Formula, Symmetry, Method, ωp [eV], "vF,rms [×10⁵ m/s]", Interconnect figure of merit ρλ [×10⁻¹⁶ Ω m²], Plasma frequency along the direction where it is lowest [eV], Maximum plasma frequency [eV], Product of bulk resistivity and mean free path (ρ0λ) along the optimal axis [×10⁻¹⁶ Ω m²]
La8Rh5Ag, I-4, DFT-r2SCAN, 1.48, 3.15, 78.7, 1.36, 1.54, 76.5
Ni2FeSi, P4/mmm, DFT-r2SCAN, 1.67, 1.83, 36.1, 1.30, 1.83, 31.7
TiV2C2, Immm, DFT-r2SCAN, 3.61, 3.95, 15.7, 2.20, 4.21, 11.6
Mg2RhGa6, P-3m1, DFT-r2SCAN, 5.31, 7.47, 14.3, 4.88, 5.52, 13.7
Mg3Ga5, Cmcm, DFT-r2SCAN, 4.31, 8.08, 23.3, 3.36, 5.28, 16.1
Sr2CoFeO6, I4/mmm, r2SCAN+U, 2.24, 4.40, 48.3, 2.06, 2.56, 38.7
Ca2Rh2Sn, C2/c, DFT-r2SCAN, 2.51, 3.60, 30.3, 1.87, 3.38, 17.2
ErAuAl, Pnma, DFT-r2SCAN, 3.65, 4.54, 18.3, 2.79, 4.66, 11.0